Calculated properties

At the r2SCAN meta-GGA level, BaMgCu₂P₂ (space group P-3m1, No. 164) shows a volume of 18.7 Å³/atom.